Simulation summary

Ge2SbGaTe4Se [P3m1, No. 156], tin-on-antimony substitution, 1 in every 4 substituted by rVV10 (remark: doubtful) -> substitution energy -0.18 eV
ordered Hf0.5Zr0.5GeO4 [I-4, No. 82], bismuth-on-germanium substitution (site 2 of 2), 1 in every 4 substituted by PBEsol (remark: doubtful: it includes the strain energy of another functional's geometry) -> substitution energy 3.45 eV
Li5TlIn [R3m, No. 160], tin-on-thallium substitution, 1 in every 4 substituted by r2SCAN (remark: doubtful: it includes the strain energy of another functional's geometry) -> substitution energy -0.62 eV
MoRe3S4Te4 [R3m, No. 160], antimony-on-tellurium substitution (next to 3 Re), 1 in every 8 substituted by PBE -> substitution energy 0.42 eV